{"compound": "Mn3ZnC", "space_group": "Pm-3m", "system": "-1.2% biaxial strain in the (110) plane", "method": "MACE-MPA-0 (machine-learned potential)", "E_strain [meV/atom]": 2.967, "avg. in-plane stress (+ = tension) [GPa]": -3.414}
{"compound": "cobalt platinum silicide (CoPt2Si6)", "space_group": "P-3m1, trigonal", "method": "HSE06 hybrid DFT", "calculated E_gap [eV]": 0.00}
{"compound": "Li2NaS7Se2", "space_group": "Imm2, orthorhombic", "method": "MS1", "density of electronic states g(E) within roughly 0.4 eV on either side of the Fermi level [states/eV per atom]": 0.184}
{"compound": "kesterite Ag2SnTe4Zn", "system": "+2.25% (001) biaxial strain", "method": "SOGGA", "remark": "without LO-TO splitting", "ω_max(Γ) [cm^-1]": 179}
{"compound": "Sr4Pt", "space_group": "P2/m", "method": "PET-OMat-S (machine-learned potential)", "E_f [eV per atom]": -0.43}
{"compound": "KAgF2", "space_group": "R-3m", "method": "DFT-LDA", "calculated minimum direct band gap [eV]": 3.451}
{"compound": "intermetallic ZrNi2Hg3", "space_group": "P6/mmm, hexagonal", "method": "N12", "average volume per atom [A^3/atom]": 18.4}
{"compound": "Sc2SeP", "space_group": "R-3m", "method": "r2SCAN meta-GGA", "density of electronic states g(E) within roughly 0.2 eV on either side of the Fermi level [states/eV per atom]": 0.388, "average vF [10⁵ m/s]": 5.609, "Drude plasma energy ħω_p averaged over directions [eV]": 4.418, "ωp (basal plane) [eV]": 4.828, "ħω_p,c [eV]": 3.455, "bulk resistivity × MFP, directional mean [10⁻¹⁶ Ω m²]": 15.67}
{"compound": "magnesium tin zinc oxide (Mg2SnZnO4)", "space_group": "Pmm2, orthorhombic", "method": "HSE06 hybrid DFT", "calculated minimum direct band gap [eV]": 2.605, "directionally averaged hole effective mass (harmonic mean) [m₀]": 0.802}
{"compound": "HgZn3SSe3", "space_group": "P3m1", "method": "MACE-MPA-0 (machine-learned potential)", "bulk modulus K [GPa]": 53}
{"compound": "copper arsenide (Cu2As)", "space_group": "P4/nmm, tetragonal", "method": "MACE-MPA-0 (machine-learned potential)", "E_f [eV per atom]": 0.02}
{"compound": "Ga4PAs2Sb", "space_group": "Amm2", "method": "DFT-LDA", "frequency of the lowest Γ-point optical mode (negative values denote imaginary frequencies) [cm^-1]": 39.86}
{"compound": "Ti4TaNbMo6", "space_group": "Cm", "method": "r2SCAN meta-GGA", "density of electronic states g(E) within roughly 0.4 eV on either side of the Fermi level [states/eV per atom]": 0.863, "highest phonon frequency at q = 0 for the cell used in the calculation [cm^-1]": 279.4, "mixing energy relative to Ti2NbMo3 and Ti2TaMo3 in the Amm2 structure [meV/atom]": 0.240}
{"compound": "lead oxide (Pb2O3)", "space_group": "P21/c, monoclinic", "system": "uniaxial ε_[100] = +3%, ε⊥ = 0", "method": "r²SCAN+rVV10", "E_strain [meV/atom]": 6.163, "uniaxial stress σ (positive in tension) [GPa]": 4.135}
{"compound": "IrPtCu6", "space_group": "P4/mmm", "method": "DFT (PBEsol)", "C33 [GPa]": 248.6, "C44 [GPa]": 104.5, "Voigt-Reuss-Hill Poisson ratio ν_VRH": 0.363, "vL (polycrystal) [km/s]": 4.728, "S-wave velocity of the polycrystalline material [km/s]": 2.194, "elastic Debye temperature θD [K]": 319.5}
{"compound": "CrCu2FePd2Pt2", "space_group": "C222, orthorhombic", "method": "DFT-LDA", "remark": "not the ground state", "density of electronic states g(E) within roughly 0.4 eV on either side of the Fermi level [states/eV per atom]": 0.865, "spin polarisation in the vicinity of the Fermi level [%]": 16.96, "max. atomic spin moment ms [μB]": 3.069}
{"compound": "calcium yttrium tin oxide (CaY2SnO6)", "space_group": "R3, rhombohedral", "system": "+3% (10-10) biaxial strain", "method": "MACE-MPA-0 (machine-learned potential)", "average volume per atom [A^3/atom]": 14.9}
{"compound": "intermetallic VCrNi8", "space_group": "P4/m, tetragonal", "system": "-1.2% (001) biaxial strain", "method": "SevenNet-0 (machine-learned potential)", "frequency of the lowest Γ-point optical mode (negative values denote imaginary frequencies) [cm^-1]": 143.8}
{"compound": "intermetallic MnPb2", "space_group": "I4/mcm, tetragonal", "method": "HSE06 hybrid DFT", "remark": "without LO-TO splitting", "ω_max(Γ) [cm^-1]": 172}
{"compound": "Sr2Hf3S8", "space_group": "C2/m", "system": "at 2 GPa", "method": "HSE06 hybrid DFT", "calculated E_gap [eV]": 2.55}
{"compound": "InGaAs2O8", "space_group": "C2", "method": "DFT (PBEsol)", "bulk modulus K [GPa]": 13}
{"compound": "intermetallic ScCo2In", "space_group": "Fm-3m, cubic", "method": "SevenNet-l3i5 (machine-learned potential)", "E_f [eV per atom]": -0.28}
{"compound": "B2O6PbSn", "space_group": "R-3, rhombohedral", "method": "r²SCAN+rVV10", "E_f [eV per atom]": -2.20}
{"compound": "barium lead tin sulfide (Ba3Pb2SnS6)", "space_group": "C2, monoclinic", "method": "DFT (PBEsol)", "average volume per atom [A^3/atom]": 28.5}
{"compound": "InAl4Sb5", "space_group": "Cm", "method": "r2SCAN meta-GGA", "avg. distance from Sb to its 4 NNs [angstrom]": 2.707}
{"compound": "Hf2S3Se3Sn", "space_group": "R3, rhombohedral", "method": "vdW-DF3-opt2", "E_f [eV per atom]": -1.13}
{"compound": "Al3As2Sb", "space_group": "P63mc", "method": "r2SCAN meta-GGA", "E_f [eV per atom]": -0.47}
{"compound": "HfCuIn", "space_group": "P63mc", "method": "r2SCAN meta-GGA", "crystal density [g/cm^3]": 10.64, "average nearest-neighbor distance ⟨dNN⟩ [angstrom]": 2.666, "unit cell dimension a [angstrom]": 4.392, "c [angstrom]": 6.666, "average In-site bond length (10 nearest neighbors) [angstrom]": 2.876}
{"compound": "ordered Ti2Mo0.5W0.5C2", "space_group": "Pm, monoclinic", "method": "PET-MAD-S 1.6 (machine-learned potential)", "remark": "without LO-TO splitting", "ω_max(Γ) [cm^-1]": 664}
{"compound": "intermetallic Pd5Pb", "space_group": "R32, rhombohedral", "method": "HSE06 hybrid DFT", "calculated E_gap [eV]": 0.00}
{"compound": "AsCaCdCl", "space_group": "R-3m, rhombohedral", "method": "HSE06+D3(BJ)", "calculated E_gap [eV]": 1.93}
{"compound": "intermetallic CaAu2AgZn2", "space_group": "P-3m1, trigonal", "system": "-1% (0001) biaxial strain", "method": "HSE06 hybrid DFT", "calculated E_gap [eV]": 0.00}